Calculated properties

At the r2SCAN+rVV10 level, the reaction MoO2Cl2 → MoO2Cl* + Cl* at a full inhibitor layer of pyridine (bound by pyridine → pyridine*; 2.5 per nm²) on bare Ru(0001) surface (in-plane cell area 1.57 nm²) (remark: not checked against measurements; the inhibitors move aside, over an unknown barrier) shows a reaction energy (from the separated reactants to the adsorbed products) of -3.15 eV.

At the rev-vdW-DF2 level, the reaction WHOCl3* + H* → WOCl3* + H2* on W(110) (remark: this method puts whole depositions too far uphill) shows a reaction energy (each species adsorbed separately) of 0.30 eV.

According to r2SCAN+rVV10, the reaction O-H* + HfI4 → O-HfI3* + HI at a full inhibitor layer of acetic acid (bound by AcOH + OH* → C2H3O2* + H2O; 3.4 per nm²), less one molecule per cell, on OH-terminated amorphous SiO2 (4.1 OH nm⁻²) (in-plane cell area 1.45 nm²) (remark: not checked against measurements; one patch of a glass that a learned potential made; the separated products may be too high; the slab has a lower form) has a reaction energy (from the separated reactants to the separated products) of -0.85 eV.

According to r2SCAN+rVV10//rev-vdW-DF2, the loss of one H atom from adsorbed AlH3 to the Mo(110) surface, leaving AlH2* and H* (remark: this method puts whole depositions too far uphill) has a reaction energy (each species adsorbed separately) of -0.28 eV.

At the RPBE//rev-vdW-DF2 level, the reaction Rh(acac)(CO)2* → Rh(acac)(CO)* + CO* on Rh(111) (acac: acetylacetonate) (remark: this method puts whole depositions too far uphill) shows a reaction energy (each species adsorbed separately) of -0.17 eV.

According to r2SCAN+rVV10, the reaction O-H* + Hf(OtBu)4 → O-Hf(OtBu)3* + tBuOH (Hf(OtBu)4 = tetrakis(tert-butoxo)hafnium) at a full inhibitor layer of aniline (bound by aniline + OH* → C6H6N* + H2O; 4.2 per nm²), less one molecule per cell, on amorphous HfO2 with 6.7 OH per nm² (1.19 nm² cell) (remark: not checked against measurements; a surface atom is drawn up, over an unknown barrier; one patch of a glass that a learned potential made) has a reaction energy (from the separated reactants to the adsorbed products) of 0.18 eV and a reaction energy (from the separated reactants to the separated products) of 0.84 eV.

At the optB88-vdW//rev-vdW-DF2 level, the reaction Si2H6* → 2 SiH3* on Si-terminated C54-TiSi2(111) precovered with 3.7 N(CH3)2 per nm² (slab cell with a surface area of 1.36 nm²) (remark: not checked against measurements; an adsorbed state may be short-lived; it may split as it lands) shows a reaction energy (each species adsorbed separately) of 0.08 eV.

According to RPBE//rev-vdW-DF2, the reaction IrO(Cp)* → Ir(Cp)* + O* on Ir(111) (remark: this method puts whole depositions too far uphill) has a reaction energy (each species adsorbed separately) of -0.63 eV.